Within MS2, titanium orthosilicate (F-43m, No. 216) is found to have an average volume per atom of 20.8 Å³ per atom.